DFT results

Compound  Space group  Case  Functional  Remark  Result
Ca<sub>3</sub>Ge<sub>2</sub>P<sub>4</sub>  P2<sub>1</sub>/c, No. 14  Si-for-P substitution (SiP), Wyck. 4e, frac. coords [0.49, 0.2, 0.77]  r2SCAN with HSE06 band edges  -  emission FWHM at room temperature for electron capture in charge state 0 0.25 eV
Ca2CuO3  Immm  (001) surface, ending in O over Ca, from the bulk band edges  r2SCAN meta-GGA  -  ionization energy 3.27 eV
Al<sub>2</sub>Cu<sub>2</sub>Se<sub>3</sub>S  C2, No. 5  vacant S site (VS)  HSE06 hybrid DFT  -  (+2/0) thermodynamic transition level above the valence band edge 0.38 eV; (+2/0) thermodynamic transition level below the conduction band edge 2.08 eV; (0/-1) thermodynamic transition level above the valence band edge 1.77 eV; (0/-1) thermodynamic transition level below the conduction band edge 0.69 eV; (-1/-2) thermodynamic transition level above the valence band edge 2.28 eV; (-1/-2) thermodynamic transition level below the conduction band edge 0.18 eV
Ti<sub>3</sub>O<sub>3</sub>N<sub>2</sub>  Cmcm, No. 63  vacant N site (VN)  r2SCAN with HSE06 band edges  further charges may be stable  (+3/+1) thermodynamic transition level above the valence band edge 1.92 eV; (+3/+1) thermodynamic transition level below the conduction band edge 0.81 eV
zinkosite (ZnSO<sub>4</sub>)  -  (110) face, O-terminated, with O beneath  r2SCAN meta-GGA  -  E − E<sub>VBM</sub> of occupied surface states 0.21 eV; empty surface state depth below E<sub>C</sub> 0.31 eV; direction-averaged surface stress (tensile positive) 0.9 N/m
β-Si<sub>3</sub>N<sub>4</sub>  P6<sub>3</sub>/m, No. 176  diffusion of interstitial O, charge state -2  r2SCAN meta-GGA  -  migration energy (E<sub>m</sub>) parallel to [0 0 1] 0.56 eV; upper limit on E<sub>mig</sub> for 3D diffusion 2.56 eV
Te2SeO7  Pmn21  (110) surface, ending in O over O and O, from the bulk band edges  HSE06 hybrid DFT  -  electron affinity χ 3.64 eV
WGe2  Pnma  neutral Ge vacancy, site 4c at 0.13 0.25 0.46, Ge-rich  r2SCAN meta-GGA  -  energy of formation 2.24 eV
Bi<sub>2</sub>Se<sub>3</sub>O<sub>10</sub>  C2/c, No. 15  Cl-for-O substitution (ClO), Wyckoff position 8f (0.21, 0.4, 0.02), chemical potentials set by the host's decomposition products  r2SCAN with HSE06 band edges  -  energy of formation for net charge +1 with the electron chemical potential at the VBM 0.24 eV; energy of formation for net charge 0 with the electron chemical potential at the VBM 2.72 eV; energy of formation for net charge -1 with the electron chemical potential at the VBM 5.91 eV
Sn<sub>3</sub>La<sub>5</sub>O(101) slab  I4/mcm, No. 140  Sn-terminated, with 3 La beneath  r2SCAN meta-GGA  -  work function 3.26 eV
CrMn<sub>2</sub>SbO<sub>6</sub>(101) slab  P2<sub>1</sub>/c, No. 14  O-terminated, with O and O beneath, from the bulk band edges  r2SCAN+U  -  ionization energy 6.03 eV
TlCuSe  P4/nmm  -  r2SCAN+rVV10  -  monolayer electron affinity χ 2.41 eV; layer thickness z<sub>max</sub> − z<sub>min</sub> from atomic coordinates 5.96 angstrom; layer strain upon isolation from the bulk -1.5 %; stacking period per layer in the parent crystal 8.34 angstrom; minimum interatomic separation between neighbouring layers 3.81 angstrom